First-principles data

- methylated amorphous SiO2 (a model of SiOCH), with 2.8 Si-CH3 and 1.4 OH per nm², reaction Ru(chd)(CO)3 → Ru(chd)(CO)2* + CO (Ru(chd)(CO)3 = tricarbonyl(1,3-cyclohexadiene)ruthenium), 1.45 nm² cell, gas at 10 Pa: transition-state theory on HSE06-D3(BJ)//r²SCAN+rVV10 (remark: not checked against measurements; one patch of a glass that a learned potential made; the slab may have a lower form; with estimated vibrations) −k_B d ln k_des/d(1/T) of the gaseous product at 250 °C 0.34 eV, 250 °C desorption rate constant of the gaseous product, as log10(k/s⁻¹) 11.4
- the reaction H2O* + F* → HF* + OH* on Mo(110): optB88-vdW//rev-vdW-DF2 (remark: the same calculation in rev-vdW-DF2 missed its lab check) E_TS − E_IS, with the reactants adsorbed separately as the initial state 0.51 eV
- amorphous oxide of Ga and Zn in the atomic ratio 5:1, O atom (bonded to 2 Ga; 3.61 Å from the defect) at interstitial H (charge -1; as H on metal; nearest metals Ga at 1.6 Å, Ga at 2.1 Å, Ga at 3.0 Å, Ga at 3.1 Å and Zn at 3.3 Å): r2SCAN (remark: not checked against measurements; a learned potential made the glass; usually not the lowest form at this charge; includes a lasting rearrangement of the glass; without the cell's charged background, about 0.2 eV higher per unit of positive charge; with the core hole its sign may differ) O 1s BE shift (initial state only) vs. mean O BE of the defect-free film -0.67 eV, initial-state O 1s core-level binding energy shift relative to the same atom in the defect-free structure -0.12 eV
- interstitial O in amorphous InGaZnO4, at a site where it rests at charge 0 as a peroxide ion, with O bonded to Ga at 1.94 Å, In at 2.21 Å, and O bonded to In at 2.10 Å, Zn at 2.17 Å, Fermi level at the conduction band minimum, against ½O2: DD-PBE0 (remark: a learned potential made the glass; not checked against measurements, and a related check on crystals missed; a single hole may be bound too weakly; one site in one model) energy required to form the defect in charge state -1 -0.30 eV
- adsorbed SiH₃ on CoSi(100) (mixed Co/Si termination, Cl precoverage 8.5 nm⁻²), simulation cell of 1.17 nm² in the surface plane: rev-vdW-DF2 (remark: this method missed its lab check on clean surfaces; the surface itself rearranges) formation energy with SiH₄(g) and H₂(g) as reference states 0.04 eV, shift in adsorption energy vs. the clean surface (positive if weaker) 1.25 eV
- 4H-SiC(0001), with one OH on each top Si atom, after replacing 1.0 OH per nm² by Cl, reaction OH(surface) + HCl(g) → Cl(surface) + H2O(g), 0.98 nm² cell: RPA@PBEsol//r²SCAN+rVV10 (remark: r2SCAN+rVV10 missed its lab check on metals; on the hexagonally stacked one of this polytype's two terraces; the starting surface has a lower form) mean energy change of the reaction on going from zero to this coverage 0.39 eV
- monoclinic HfZrO₄ in Pc, Sc_Hf-Hᵢ complex, polar orthorhombic phase, Hf and Zr in alternate (001) planes, charge 0, C1 symmetry, local vibrational mode: the 3rd highest of 3, a bend or wag of H across its bond to O: r2SCAN (remark: may lie within the host's longitudinal optical band) harmonic frequency ω 799 cm-1, harmonic vibrational frequency with ¹⁸O substituted for ¹⁶O at an O site 0.97 Å from the defect H atom 796 cm-1
- hydroxylated α-Al2O3(1-102), with 4.1 terminal OH and 4.1 bridging OH per nm², band of the bend of OH bonded to three Al (the higher in wavenumber of 2 such; 5 modes per cell), 1.2 nm² cell: PBEsol (remark: not checked against measurements) infrared intensity per cell for polarization perpendicular to the surface 17 km/mol
- clean anatase TiO₂(101) surface, ordered monolayer of the phosphonic acid C4H11O3P (R-PO(OH)2 → RPO3H* + H*, R = butyl, H* on a surface anion), surface density 5.17 molecules per nm², 2 in each cell: rev-vdW-DF2 (remark: this kind of calculation missed its lab check; such tilts were far too large; protons moved, so the layer isn't quite the equation's product) mean chain tilt from the substrate normal 15 °
- gaseous NiCl2(NCMe), name: (acetonitrile)dichloronickel: PBE0-D3(BJ)//ωB97X-D3(BJ) (remark: the singlet is spin-contaminated, so the true gap is probably about twice this) singlet–triplet electronic energy gap (E_S − E_T) 0.49 eV
- amorphous Ta₂O₅ surface with an OH density of 4.7 nm⁻², reaction O-H* + SiMe3(NMe2) → O-SiMe3* + HNMe2 (SiMe3(NMe2) = (dimethylamino)trimethylsilane), lateral cell area: 1.27 nm²: HSE06-D3(BJ)//r²SCAN+rVV10 (remark: r2SCAN+rVV10 missed its lab check on barriers; a lower path may exist; one patch of a glass that a learned potential made; the slab has a lower form) activation energy from the adsorbed state 0.60 eV, ΔE‡ relative to the separated reactants -0.84 eV
- 5-coordinate surface site on α-AlF₃(01-12), reaction AlCl* + 2 F* → Al vacancy + AlF2Cl(g) at a top Al atom (originally bonded to 5 F), lateral cell area of 1.92 nm²: rev-vdW-DF2//r²SCAN+rVV10 (remark: not checked against measurements; a state may be metastable) desorption energy (E_des) of the etch product 4.03 eV
- (NH₂ + H)/Si(100)-(2×1) at one pair per dimer with all NH₂ along the same edge of the row, reaction N-H* + MgCp2 → N-Mg(C5H5)* + CpH (first ligand exchange), periodic cell with a 1.18 nm² cross section: rev-vdW-DF2//r²SCAN+rVV10 (remark: not checked against measurements) reaction energy after byproduct desorption, relative to the separated reactants -0.15 eV, ΔE_rxn from separated reactants to products still adsorbed on the surface -0.48 eV, volatile by-product desorption energy 0.34 eV
- Zr at the coincidence interface of Cu(111) with O-terminated α-quartz SiO2(0001), one solute atom per 0.66 nm², matched at 4:1 surface cells, rotated by 0°, SiO2 strained by 2.8% and 2.8%: r2SCAN (remark: not checked against measurements; an idealized interface, with no sites tried inside the SiO2; the fracture surfaces are metastable; the conductor would break within itself first; the bare oxygen-rich face may have a lower form) free-surface segregation energy of a solute from a substitutional site in bulk Cu to the Cu fracture surface (negative if bound) -0.71 eV
- the gas-phase ion-pair formation e⁻ + SbOF2 → SbOF⁺ + F⁻ + e⁻: B2GP-PLYP-D3(BJ)//ωB97X-D3(BJ) (remark: not checked against measurements) 0 K thermochemical threshold energy 9.94 eV
- AlN(10-10) surface with each top-layer Al capped by one NH₂ and each top-layer N by one H, band of the Al-N stretch of NH2 bonded to Al (mixed with the motion of the slab's own bonds; one mode per cell), lateral cell size 0.9 nm²: r²SCAN+rVV10 harmonic frequency ω 766 cm-1
- β-Si₃N₄(0001) with 6.0 OH/nm² and 6.0 NH/nm², reaction O-H* + Hf(OtBu)4 → O-Hf(OtBu)3* + tBuOH (Hf(OtBu)4 = tetrakis(tert-butoxo)hafnium), A = 1.50 nm², P = 10 Pa: transition-state theory on HSE06-D3(BJ)//r²SCAN+rVV10 (remark: r2SCAN+rVV10 missed its lab check on sticking probabilities; the slab has a lower form) activation energy of the reaction from the adsorbed state, from the local Arrhenius slope at 250 °C 0.36 eV, decadic logarithm of the rate coefficient in s⁻¹ for reaction out of the adsorbed state at 250 °C 7.3, log10(k_rev/s⁻¹) at 250 °C 3.6, log10 γ (γ = reaction probability per collision) at 250 °C -4.6
- amorphous oxide of In and Ga in the atomic ratio 3:1, O atom (neighbours In at 2.11 Å (which has 6 O), In at 2.16 Å (6 O), In at 2.30 Å (5 O), In at 2.64 Å (6 O); 2.58 Å from the defect) at interstitial H (charge -1; as H on metal; nearest metals In at 1.8 Å, In at 2.2 Å, In at 2.5 Å, In at 3.0 Å and In at 3.1 Å): LAK ΔSCF on r²SCAN geometries (remark: not checked against measurements; a learned potential made the glass; usually not the lowest form at this charge; without the cell's charged background, about 0.2 eV higher per unit of positive charge) O 1s binding energy relative to the average for oxygen in the defect-free film -0.85 eV
- gas-phase dissociative electron attachment e⁻ + GaBr3(PMe3) → GaBr3⁻ + PMe3: ωB97M-V//ωB97X-D3(BJ) (remark: not checked against measurements) 0 K thermochemical threshold energy -0.54 eV
- BHN(CH₃)₂(ads) → BN(CH₃)₂(ads) + H(ads) on the W(110) surface: harmonic transition-state theory on optB88-vdW//rev-vdW-DF2 (remark: the same calculation in rev-vdW-DF2 missed its lab check on barriers) lg(k_fwd/s⁻¹) at 200 °C 9.6, lg(k_fwd/s⁻¹) at 300 °C 10.2, lg(k_fwd/s⁻¹) at 400 °C 10.7, base-10 logarithm of the per-site reverse rate constant in s⁻¹ at 300 °C and unit coverages 9.1
- elementary step CH₃C(C)CHC(C)CH₃* + O* → CH₃C(C)CHC(C)CH₂* + OH* on Ru(0001): rev-vdW-DF2 (remark: not checked against measurements) reaction energy relative to isolated adsorbed species, without coadsorbate interactions 0.82 eV
- 5-layer stack of MoS2 in AbA BcB AbA BaB CbC stacking, registry given bottom first, anions in caps: optB86b-vdW (remark: not checked against measurements) lattice constant set equal to that of the freestanding monolayer 3.161 Å, interlayer binding energy per unit area per interface 25.26 meV/Å^2, electrostatic potential jump from the vacuum below to the vacuum above 59.2 mV, vertical 2D polarization (up is positive) 0.524 pC/m
- amorphous In-Ga oxide (In:Ga = 2:1), In atom (bonded to 5 O and 1 H; to 6 O without the defect; 2.00 Å from the defect) at an O vacancy holding one H (charge -1; as H on metal; the missing O was bonded to 3 In and 1 Ga; nearest metals In at 1.7 Å, Ga at 2.2 Å, In at 2.2 Å, Ga at 2.5 Å and Ga at 3.5 Å): r2SCAN (remark: such values missed their lab check, which had only other elements; a learned potential made the glass; metals trap two of the electrons, and in HSE06 such forms are almost never as stable as charge +1) nuclear quadrupole interaction constant C_Q(¹¹⁵In) 259 MHz, η_Q 0.22
- SiO₂/4H-SiC (polar faces), Si atom (bonded to 4 C at 1.84 to 1.89 Å; 1.8 Å from the defect's centre; 1.4 Å into the 4H-SiC from the interface at the C face (000-1) of 4H-SiC) at a C dangling bond (backed by three Si) (charge 0; spin moment 1 μB; 0.9 Å into the 4H-SiC from the interface at the C face (000-1) of 4H-SiC) in a stack: PBEsol ΔSCF on HSE06 geometries (remark: atoms' shifts narrowly missed their lab check; one small model of the interface; the mean of any spin-split line; the frozen core made Si's shifts 12% too large in test molecules) Si 2p chemical shift relative to the same atom in the absence of the defect -0.10 eV